{"compound": "the reaction CH2CHC* → CHCHC* + H* on Ir(211)", "method": "optB88-vdW//rev-vdW-DF2", "remark": "not checked against measurements", "reaction energy (each species adsorbed separately) [eV]": -0.56}
{"compound": "Co–Cu pair (neutral atoms, isolated)", "system": "lowest electronic state found, relative to the separated-atom limit", "method": "scalar-relativistic MP2", "remark": "not checked against measurements; less sure, as one determinant describes the pair poorly", "interaction energy (0.8 Å apart) [eV]": 217.9, "interaction energy (0.9 Å apart) [eV]": 131.9, "interaction energy (1 Å apart) [eV]": 79.38, "interaction energy (1.4 Å apart) [eV]": 11.32}
{"compound": "amorphous-phase In2O3", "system": "O atom (bonded to 4 In; 3.77 Å from the defect) at interstitial H (charge +1; as a hydroxyl; nearest metals In at 2.6 Å, In at 2.6 Å, In at 2.8 Å, In at 2.8 Å and In at 3.5 Å)", "method": "HSE06 on r²SCAN geometries", "remark": "such values missed their lab check; a learned potential made the glass", "quadrupole coupling C_Q of ¹⁷O [MHz]": 2.50}
{"compound": "one Ag atom on free-standing graphene with a four-atom hole (one C and its three neighbours)", "method": "rev-vdW-DF2 on r²SCAN+rVV10 geometries", "remark": "the same calculation in r2SCAN+rVV10 missed its lab check", "binding energy (at its deepest site, against the free atom, positive if bound) [eV]": 0.55, "energy relative to the free atom (at the transition state for passing through) [eV]": -0.72, "energy relative to an adatom on the pristine sheet (at its deepest site) [eV]": -0.39, "energy relative to an adatom on the pristine sheet (at the transition state for passing through) [eV]": -0.55}
{"compound": "loss of neutral Sn from gas-phase Sn(CF3)⁺ to give CF3⁺", "method": "ωB97M-V//ωB97X-D3(BJ)", "remark": "not checked against measurements; an atom's spin-orbit lowering may be too small", "dissociation energy at 0 K [eV]": 3.58}
{"compound": "free-standing (001) nanosheet of β-Ga2O3 (C2/m) containing 6 layers of cations", "system": "indexed on a 12.2 × 3.0 × 5.8 Å cell, 2×1 cell, with 2 × (O replaced by 2 F) on each face per 37 Å² cell", "method": "r²SCAN+rVV10", "remark": "not checked against measurements", "change from the bulk in the spacing between cation layers 1 and 2 (counted from the surface, mean of both faces) [%]": 0.1, "change from the bulk in the spacing between cation layers 2 and 3 (counted from the surface, mean of both faces) [%]": 0.1, "change from the bulk in the spacing between cation layers 3 and 4 (counted from the surface, mean of both faces) [%]": -0.1}
{"compound": "amorphous InGaZnO4 of low density (4.75 g/cm³)", "system": "Ga atom (bonded to 4 O; 3.26 Å from the defect) at an O vacancy holding one H (charge +1; as H on metal; the missing O was bonded to 2 In and 1 Ga; nearest metals Ga at 1.9 Å, In at 2.4 Å, In at 2.9 Å, Zn at 3.3 Å and Zn at 4.0 Å)", "method": "LAK on r²SCAN geometries", "remark": "such values missed their lab check; a learned potential made the glass", "quadrupole coupling C_Q of ⁷¹Ga [MHz]": -19.4}
{"compound": "gaseous ScCl3(AsH3)", "system": "name: (arsine)trichloroscandium", "method": "PBE0-D3(BJ)//ωB97X-D3(BJ)", "remark": "not checked against measurements", "vertical ionization energy [eV]": 10.56, "adiabatic ionization energy [eV]": 9.70, "vertical electron affinity [eV]": 0.49, "adiabatic electron affinity [eV]": 1.19, "anion vertical detachment energy [eV]": 1.71}
{"compound": "amorphous SiO2 surface carrying 4.1 × 10¹⁴ OH/cm²", "system": "band of the C-H stretch of CH bonded to two C (5 modes per cell) at the reacting site after the step O-H* + SiPh(OMe)3 → O-SiPh(OMe)2* + MeOH, computational cell 1.5 nm² in area", "method": "rev-vdW-DF2", "remark": "not checked against measurements; one small patch, and a learned potential made the glass; the product may have lower forms", "infrared intensity (per cell, field normal to the surface) [km/mol]": 1.6}
{"compound": "cubic Ta", "space_group": "Im-3m, no. 229", "system": "randomly distributed H interstitials, concentration of 6.0 per 100 host sites", "method": "PBEsol", "density [g/cm³]": 17.0, "volume change from the perfect crystal with as many sites (uncertain by 0.5 points or more) [%]": 1.0}
{"compound": "Si3Ge (P-4m2) with C on 0.694% of the Si sites (2.5×10²⁰ cm⁻³)", "system": "ordered alloy, periodic array of neutral dopants, site beside 4 Si, at the undoped r2SCAN lattice, site symmetry -42m", "method": "r²SCAN", "remark": "not checked against measurements; another form is close in energy, and other methods may prefer it", "linear lattice strain per dopant density [Å³]": -8.39, "calculated change in the band gap from the dopants' lattice strain alone [eV]": -0.014}
{"compound": "zincblende AlAs", "system": "O interstitial defect (O_i), q = -2, n_def = 1 × 10²⁰ cm⁻³, no scattering by free carriers", "method": "HSE06 (partly with r²SCAN force constants) + T-matrix and Boltzmann transport", "remark": "the same calculation in r2SCAN missed its lab check on dopants that give free carriers; the defect's scattering is probably a little low", "mean phonon-defect scattering rate (0.5 THz) [ns⁻¹]": 0.041, "mean phonon-defect scattering rate (1 THz) [ns⁻¹]": 0.73, "mean phonon-defect scattering rate (1.5 THz) [ns⁻¹]": 4.1, "mean phonon-defect scattering rate (2 THz) [ns⁻¹]": 16, "mean phonon-defect scattering rate (3 THz) [ns⁻¹]": 100, "mean phonon-defect scattering rate (4 THz) [ns⁻¹]": 130}
{"compound": "amorphous multicomponent oxide with In, Ga and Zn cations in a mole ratio of 5:1:6", "system": "Ga atom (neighbours O at 1.82, 1.84 and 1.95 Å; nearest metal Zn at 2.69 Å; 2.47 Å from the defect) with the most spin in its sphere at an O vacancy holding one H (charge 0; as H on metal; the missing O was bonded to 3 In and 1 Ga; nearest metals In at 2.2 Å, Ga at 2.5 Å, In at 2.7 Å, In at 2.9 Å and Zn at 3.4 Å)", "method": "HSE06 on r²SCAN geometries", "remark": "a learned potential made the glass; it may ionize in a larger cell; this form is never the stable one in HSE06", "net s spin on the atom (in its PAW sphere) [electrons]": 0.069, "net p spin on the atom (in its PAW sphere) [electrons]": 0.082, "net d spin on the atom (in its PAW sphere) [electrons]": 0.020}
{"compound": "gas-phase ligand exchange ScCp2Cl + BH3 → ScHCp2 + BH2Cl", "method": "ωB97M-V//ωB97X-D3(BJ)", "remark": "not checked against measurements", "reaction enthalpy at 298 K [kJ/mol]": 114.2, "Gibbs energy of reaction at 100 °C and 1 bar [kJ/mol]": 109.7, "Gibbs energy of reaction at 200 °C and 1 bar [kJ/mol]": 108.3, "Gibbs energy of reaction at 300 °C and 1 bar [kJ/mol]": 106.9, "Gibbs energy of reaction at 400 °C and 1 bar [kJ/mol]": 105.5}
{"compound": "reaction NH3* → NH2* + H* on Ru(0001) precovered with 1.3 dmpd per nm²", "system": "1.59 nm² cell, dmpd: 2,4-dimethylpentadienyl", "method": "rev-vdW-DF2", "remark": "not checked against measurements", "reaction energy (each species adsorbed separately) [eV]": -0.32}
{"compound": "hydroxyl-terminated monoclinic-phase HfO2(-111) carrying 2.3 singly coordinated and 2.3 bridging OH groups per nm², after 0.8 OH groups per nm² were each replaced by one F", "system": "periodic surface cell, 1.31 nm² in area", "method": "r²SCAN+rVV10", "remark": "from a provisional projection", "mean ICOHP of the intact back bonds to O before the modification (surface Hf bonded to 1 F of the added atoms) [eV]": -4.87, "mean ICOHP of the intact back bonds to O after the modification (surface Hf bonded to 1 F of the added atoms) [eV]": -4.05}